DFT results

hybrid DFT (HSE06) predicts that VPt4 (1 1 0) (space group No. 87) (8.7 Å film) (remark: doubtful: it includes the strain energy of another functional's geometry) has a surface energy σ of 2.28 J/m^2.

PET-OMat-S (machine-learned potential) predicts that Fe4Ir (space group I4/m) has a softest optical mode frequency at q = 0 (negative if unstable) of 147.8 cm-1.